α-cristobalite SiO2(101) with 2.4 OSiMe3 and 2.4 OH per nm², C atom (in C3H9Si; bonded to 3 H and Si; one of 3 alike) of the adsorbed product of the step O-H* + SiMe3(NMe2) → O-SiMe3* + HNMe2, coverage 0.61 per nm² | HSE06 ΔSCF on r2SCAN+rVV10 geometries (remark: not checked against measurements; one of several forms of this termination; the product may have lower forms) | C 1s CLS (reference: C bonded to 3 H and 1 Si in gaseous TMSDMA): -0.88 eV